r2SCAN run on LaMg4Y3 (space group #123) finished: net moment = 0.02 μB per atom
r²SCAN shifted to the HSE06 gap run on α-Li4O8P2Zn finished: refractive index at long wavelengths = 1.57, electronic permittivity = 2.46, refractive index at 589 nm = 1.58, birefringence at long wavelengths = 0.004, birefringence at 589 nm = 0.005, Abbe number = 80